Computed values

bare hexagonal La2O3(0001), Cl atom (bonded to Hf, and to 2 La of the surface) of intact adsorbed HfCl4, coverage 0.83 per nm² / r²SCAN on r²SCAN+rVV10 geometries (remark: a little less sure, as it converged slowly) / Q_Bader of Cl (final state, incl. core-hole charge) 0.01 e / screening electrons gained by the adsorbate with the core hole (Bader count, which overstates charge transfer) 0.14
monoclinic HfO2(001) after fluorination, with 7.6 F atoms/nm² in bridge sites, Cl atom (bonded to Ti; Cl-Ti 2.19 Å) of intact adsorbed TiCl4, θ = 0.95 nm⁻² / r²SCAN on r²SCAN+rVV10 geometries (remark: one of several forms of this termination; the surface is metastable, as it has a lower form) / ground-state partial charge on Cl from Bader analysis -0.48 e / Q_Bader of Cl (final state, incl. core-hole charge) 0.12 e / screening electrons gained by the adsorbate with the core hole (Bader count, which overstates charge transfer) 0.22
(2×2)-O_hcp/Ru(0001) at θ_O = 0.25, Cl atom (bonded to Ga; one of 2 alike) of intact adsorbed GaCl3, θ = 0.99 nm⁻² / r²SCAN on r²SCAN+rVV10 geometries (remark: at best metastable, as a reacted form is lower) / ground-state partial charge on Cl from Bader analysis -0.56 e / Q_Bader of Cl (final state, incl. core-hole charge) 0.09 e / screening electrons gained by the adsorbate with the core hole (Bader count, which overstates charge transfer) 0.41
Rh(111) (clean surface), Cl atom (bonded to Si) of intact adsorbed SiMeCl3, θ = 1.01 nm⁻² / r²SCAN on r²SCAN+rVV10 geometries (remark: at best metastable, as a reacted form is lower; the hole is probably overscreened in this small cell; a charge-transfer final state, so the main line may lie higher) / Q_Bader of Cl (final state, incl. core-hole charge) -0.10 e / screening electrons gained by the adsorbate with the core hole (Bader count, which overstates charge transfer) 0.59
rutile SnO2(110) hydroxylated to 4.7 terminal OH and 4.7 bridging OH per nm², Cl atom (in Cl3Ti; bonded to Ti; one of 2 alike) of the adsorbed product of the step O-H* + TiCl4 → O-TiCl3* + HCl, θ = 0.78 nm⁻² / r²SCAN on r²SCAN+rVV10 geometries (remark: the product may have lower forms) / ground-state partial charge on Cl from Bader analysis -0.57 e / Q_Bader of Cl (final state, incl. core-hole charge) 0.09 e / screening electrons gained by the adsorbate with the core hole (Bader count, which overstates charge transfer) 0.22 / initial-state Cl 2p3/2 CLS range over like atoms (max − min) 0.13 eV